Q: What does r²SCAN+rVV10 give for Sc5Ga2Sn (Fmmm)?
A: The density of states N(E) averaged over approximately EF ± 0.4 eV is 0.936 states/eV per atom.

Task: estimate the r²SCAN+SOC result for Ag7Cu3 (Amm2).
Answer: theoretical electronic band gap 0.0 eV

Task: estimate the DFT-PBEsol result for ZnMoN2 (P6_3/mmc) (remark: without LO-TO splitting).
Answer: top zone-centre optical mode 724 cm⁻¹

Task: estimate the hybrid DFT (HSE06) result for Pb2Cd2SSe3 (P1).
Answer: a-axis lattice constant 4.221 Å, cell length b 7.318 Å and lattice constant c 7.987 Å

Q: What does DFT (r2SCAN) give for a neutral As-on-Sb antisite (site 1 of 2) in In7PAs4Sb2 (P1) (28-atom cell)?
A: The mean outward NN displacement Δr around the defect is -0.134 Å and the greatest distance moved by any host atom is 0.158 Å.

Q: What does HSEsol give for a (110)-oriented film of Pd5Sn (about 9 Å thick ({111} on the underlying cubic axes), with Cu for the outermost Pd)?
A: The theoretical electronic band gap is 0.0 eV.

Q: What does DFT (LDA) give for the (11-20) facet of CoPt3Ni3 (R3m) (6.6 Å film)?
A: The magnetization M is 0.7 μB/atom.

Q: What does hybrid DFT (HSE06) give for a (010)-oriented film of Pd6Cu5Ge (about 13 Å thick (on the ordered crystal's own axes), with Pt for the outermost Cu)?
A: The E_vac − EF is 5.6 eV.